First-principles data

Ge2Se3 (space group Pnma); r2SCAN+rVV10; formation energy -0.2 eV per atom
BiMg2O4 (space group C2/m); DFT (r2SCAN); formation energy -2.0 eV per atom
CsAuP (space group Cmce); r2SCAN+rVV10; formation energy -0.6 eV per atom
Ce3SbTe2 (space group Immm); r2SCAN+rVV10; formation energy -1.6 eV per atom
Hg4SeS3 (space group R3m); DFT (r2SCAN); formation energy -0.2 eV per atom
Co4Be3B (space group P4/mmm); DFT (PBEsol); formation energy -0.4 eV per atom
CsSbO3 (space group Ima2), spin-unpolarized; r2SCAN+rVV10; formation energy -1.7 eV per atom
AgAuO2 (space group C2/m); DFT (r2SCAN); formation energy -0.2 eV per atom
MgZnO2 (space group Pna21); DFT (r2SCAN); formation energy -2.3 eV per atom
Sc4SiN3 (space group P63/mmc); DFT (r2SCAN); formation energy -1.8 eV per atom
Cu2Fe2Ge4O13 (space group P21/m); r2SCAN+U; formation energy -1.6 eV per atom
antiperovskite Ba3SnO; r2SCAN+rVV10; formation energy -1.7 eV per atom